crystal & symmetry & system & theory & remark & minimum stable charge state [e] \\
\hline
alpha-Al$_2$O$_3$ & R$\bar{3}$c, No. 167 & Au$_{i}$ & DD-RSH-CAM & a lower state may be missing; the carriers may be the host's own; a further charge may be stable; this method missed its lab check & -1 \\
yttrium aluminum garnet (Y$_3$Al$_5$O$_{12}$) & - & B$_{Y}$ & DFT-HSE06 & the carriers may be the host's own; a charge may not be stable & -2 \\
rhombohedral GeTe & - & Ta$_{Ge}$ & DD-RSH-CAM & a further charge may be stable; this method missed its lab check & 0.00 \\
alpha-quartz SiO2 & P3221 & B on Si's site & DFT-HSE06 & a lower state may be missing; a further charge may be stable; not checked against measurements & -1 \\